Computed values

Crystal & Space group & System & Theory & Contrast of the reflectance between polarisations at 555 nm [points] \\
\hline
GaCu2Sr & R-3m & wavelength: 555, thickness: 10 & GGA-PBEsol & 31 \\
LiCuSb & F-43m & wavelength: 555, thickness: 10 & GGA-PBEsol & 0 \\
AcB6 & Pm-3m & wavelength: 555, thickness: 10 & GGA-PBEsol & 0 \\
Ir2AgS4 & Fd-3m & wavelength: 555, thickness: 200 & GGA-PBEsol & 0 \\
BaDyS2 & Fd-3m & wavelength: 555, thickness: 200 & GGA-PBEsol & 0 \\